Simulation summary

Task: estimate the harmonic transition-state theory on optB88-vdW//rev-vdW-DF2 result for the reaction Ir(C2H4)2(acac)* → Ir(CH3C(O)CC(CH3)O)(C2H4)2* + H* on Ir(211) precovered with 1.6 acac per nm² (1.82 nm² cell, acac: acetylacetonate) (remark: the same calculation in rev-vdW-DF2 missed its lab check on clean surfaces' barriers; the layer has a lower arrangement that the search missed; the layer rearranges into a higher form than its reference, and a lower one may exist; the search may have missed a lower arrangement of the layer; may be too fast, as any rise to the separated fragments isn't counted).
Answer: log10 kf(200 °C) in s⁻¹ 1.9, log10 kf(300 °C) in s⁻¹ 3.6, log10 kf(400 °C) in s⁻¹ 4.9 and log10 of the reactive sticking coefficient at 300 °C, neglecting site blocking by the layer 0.0

Q: What does harmonic transition-state theory on r²SCAN+rVV10//rev-vdW-DF2 give for the reaction Ni(CH2CHCH2)2* → Ni(CH2CHCH2)(CH2CHCH)* + H* on Ni-terminated δ-Ni2Si(100) (axes b < a < c) (remark: the same calculation in rev-vdW-DF2 missed its lab check on barriers)?
A: The log10 kf(200 °C) in s⁻¹ is 6.2, the log10 kf(300 °C) in s⁻¹ is 7.4 and the log10 kf(400 °C) in s⁻¹ is 8.2.